Computed values

LaAg2Pb2 [I4/mmm, #139]; SG4; average DOS within approximately ±0.2 eV of the Fermi level 0.278 states/eV per atom
NbMn8Fe3 [P3m1, #156]; PBEsol+DMFT; maximum dynamically screened moment of a d shell in the paramagnetic state 1.141 μ_B; largest instantaneous d-electron local moment 2.152 μ_B; mass enhancement factor 1.831
MgGa2SnN4 [Pmm2]; HSE06; median energy of optical transitions 8.172 eV; total energy with respect to the I-42m-ordered phase 46.71 meV per atom
AlB4N5 [I-4], +3% uniaxial strain along [001], other dimensions held; r2SCAN; hole effective mass mh* harmonically averaged over directions 0.584 m₀; E_strain 11.31 meV per atom; longitudinal stress in uniaxial tension (+) or compression (−) 18.50 GPa